At the r2SCAN+rVV10 level, Tl4BaTe3 in I4/mcm shows a shear modulus of 12 GPa and a Young's modulus of 32 GPa.
According to r2SCAN+rVV10, α-praseodymium metaborate has a shear modulus of 61 GPa and a Young's modulus of 160 GPa.
According to r2SCAN+rVV10, Sb2C6AsF9 in P1 has a shear modulus of 31 GPa and a Young's modulus of 76 GPa.
According to r2SCAN, pyrite-type nickel diselenide in Pa-3 has a shear modulus of 55 GPa and a Young's modulus of 133 GPa.
At the r2SCAN level, BiSr3I3 in R-3c shows a shear modulus of 9 GPa and a Young's modulus of 22 GPa.
According to r2SCAN, rhombohedral caesium germanium chloride has a shear modulus of 7 GPa and a Young's modulus of 17 GPa.
At the PBE level, rock-salt HfN in Fm-3m shows a shear modulus of 152 GPa and a Young's modulus of 383 GPa. When HfN (Fm-3m) is measured, the shear modulus is 174 GPa (rock salt) and the Young's modulus is 464 GPa (NaCl type).
According to PBE, D023-Ga3Zr in I4/mmm has a shear modulus of 66 GPa and a Young's modulus of 161 GPa.
At the r2SCAN+rVV10 level, ZnBeTe2 in P-4m2 shows a shear modulus of 32 GPa and a Young's modulus of 81 GPa.
According to r2SCAN, Os4CrWTi2 in I4/mmm has a shear modulus of 146 GPa and a Young's modulus of 375 GPa.
According to r2SCAN+rVV10, ordered CuBr0.5Cl0.5 in P-4m2 has a shear modulus of 9 GPa and a Young's modulus of 27 GPa.
At the r2SCAN level, AuGd in Pmma shows a shear modulus of 16 GPa and a Young's modulus of 45 GPa.